First-principles data

| compound | symmetry | case | method | remark | result |
|---|---|---|---|---|---|
| BeZn2S3 | Imm2 | - | DFT-PBEsol | - | lowest optical phonon at the zone centre (negative if imaginary) 91.40 cm⁻¹; mean electronic relative permittivity 5.871; mean lattice thermal conductivity at 300 K 21.74 W/(m K); mean lattice thermal conductivity at 300 K with a single isotope of each element 23.25 W/(m K); long-wavelength refractive index (mean over directions) 2.423 |
| Sc6Sn2N | P-3m1, #164 | - | hybrid DFT (HSE06) | doubtful: it includes the strain energy of another functional's geometry | energy of formation -0.9 eV/atom |
| Zr2S | P6_3/mmc, #194 | under uniaxial strain of +0.75% in the [0001] direction | HSEsol | - | volume 20 Å³/atom |
| AuRhS2 | R-3m, #166 | - | r2SCAN+D3(BJ)-ATM+SOC | - | theoretical smallest direct gap 1.366 eV |
| SnMoS3Te | P3m1 | at 4 GPa | r2SCAN+rVV10 | doubtful | density of states within about 0.2 eV of the Fermi level 0.368 states/eV per atom |
| MgHgTe2 | P3m1, #156 | - | DFT-PBEsol | - | bulk modulus 39 GPa |
| In3Se2SF3 | R32, #155 | - | DFT-PBEsol | doubtful | mean electronic relative permittivity 7.591; long-wavelength refractive index (mean over directions) 2.755 |
| PtSeTe | C2/m, #12 | [010], [001] shear strain component = +1.5% | HSE06+D3(BJ) | - | density of states within about 0.2 eV of the Fermi level 0.269 states/eV per atom; energy relative to the unstrained cell 1.062 meV/atom; shear stress 1.059 GPa |